According to r²SCAN+rVV10, chalcopyrite MgSnAs2 [I-42d] has a hole effective mass mh* in the (001) plane of 0.55 m_0 and a hole effective mass along the c axis of 0.42 m_0. At the DFT-r2SCAN level, Cr6BaS8 [R-3] shows a mean combined spin moment of each Cr atom and the polarization it induces of 3.09 μ_B. According to DFT-r2SCAN, IrNi3Y2 [R-3m] has a volume per atom of 15.8 Å³/atom. At the DFT-r2SCAN level, Ga4Ru5Sc [P4/mmm] (remark: metallic, and in good metals electrons carry most of the heat) shows a bulk/shear modulus ratio of 2.28, a vl of 5.72 km s⁻¹, a transverse speed of sound of 3.01 km s⁻¹, a Debye velocity of 3.37 km s⁻¹, a θD of 415 K and a minimal lattice thermal conductivity (k_min) of 1.1 W/(m K). At the DFT-r2SCAN level, Na2MnGe2S6 [Cc] shows a total magnetic moment per atom of 0.00 Bohr magnetons per atom. According to r²SCAN+rVV10, C14H18N4O2 [P-1] has an energy above the convex hull of 167 meV/atom, an E_coh of 4.78 eV atom⁻¹ and a ρ_calc of 1.35 g/cc. According to r²SCAN+U, AcV3(BO3)4 [R3] has an electron occupation of the 6d subshell per actinium atom of 1.0, a centroid of the occupied Ac 6d PDOS (E_VBM = 0) of -4.69 eV, an electron occupation of the 5f subshell per actinium atom of 0.4, a centroid of the occupied Ac 5f PDOS (E_VBM = 0) of -4.25 eV, an electron occupation of the 3d subshell per vanadium atom of 3.1 and a centroid of the occupied V 3d PDOS (E_VBM = 0) of -2.19 eV. At the DFT-r2SCAN level, Rh3CoLa2As4 [P-4m2] shows a maximum sphere-projected spin moment of 1.59 μ_B.